First-principles data

* matlockite-type NdOCl, ion: Cu, by: interstitial, directions: 1: LDA (on a learned potential's structures, which DFT didn't relax again where its forces were small, with any size correction from that potential's own relaxations) activation energy for interstitial copper hopping 1.11 eV
* BaTiSi3O9 (P-6c2): r2SCAN (on a learned potential's structures, which DFT didn't relax again where its forces were small, with any size correction from that potential's own relaxations) activation energy for interstitial copper hopping 1.24 eV